[r2SCAN] Be₂RbF₅ (space group C2, no. 5) (remark: without LO-TO splitting): highest zone-center phonon frequency = 969 cm⁻¹
[r2SCAN] In₂IrLi (space group Fm3̄m, no. 225): phonon-limited resistivity at 300 K along the best direction in r2SCAN = 9.16 μΩ cm, ratio of the highest to the lowest resistivity by direction in r2SCAN = 1, phonon-limited resistivity at 77 K by Ziman's formula in r2SCAN = 1.84 μΩ cm, rise of the phonon-limited resistivity with temperature at 300 K in r2SCAN = 0.35 % per K, Drude lifetime of the electrons at 300 K in r2SCAN = 10.7 fs, plasma energy in r2SCAN = 7.06 eV
[PBE] Ta3Ru4Rh2B6 (space group P1): computed band gap = 0.00 eV
[r2SCAN] PtNaGe (space group Pnma, no. 62): formation energy = -0.52 eV per atom
[r2SCAN] HfTiSi (space group I4/mmm): largest atomic moment = 0.63 μB, magnetisation = 0.00 T, size of the spin polarisation at Fermi level = 0.0 %, lead of parallel spins over the best other order = -7 meV per magnetic atom
[HSE06] CdAsP (space group I2₁2₁2₁, no. 24): volume = 23.9 Å³ per atom
[r2SCAN] RuCoMgSc₅ (space group Cm, no. 8): computed band gap = 0.00 eV
[r2SCAN] SnCa₃H (space group Pm3̄m, no. 221): density = 3.31 g/cm³, energy above competing phases = 122 meV/atom, cohesive energy = 2.93 eV/atom, states at Fermi level = 0.41 per eV per atom
[r2SCAN] RhMg₂H₆ (space group Fm3̄m, no. 225): lowest optical vibration at Γ = -156 cm⁻¹, highest vibration at Γ, without the longitudinal shift = 1824 cm⁻¹
[r²SCAN+rVV10] YCsTe₂ (space group P6₃/mmc, no. 194): mean electron effective mass = 0.49 electron masses
[PBE, from the Fermi surface] Pd₂Th (space group I4/mmm, no. 139): mean plasma frequency = 4.42 eV
[a learned potential, quasi-harmonic to first order, on a structure that the potential relaxed and DFT didn't] La₄Te₃ (space group I4̄3d, no. 220): mean linear thermal expansion at 300 K by a learned potential = 10.8 10⁻⁶/K, mean linear thermal expansion from 300 to 1000 K by a learned potential = 11.0 10⁻⁶/K, mean Grüneisen parameter at 300 K by a learned potential = 1.68, thermal pressure coefficient at 300 K by a learned potential = 2.20 MPa/K, thermal expansion along a at 300 K by a learned potential = 10.8 10⁻⁶/K, thermal expansion along b at 300 K by a learned potential = 10.8 10⁻⁶/K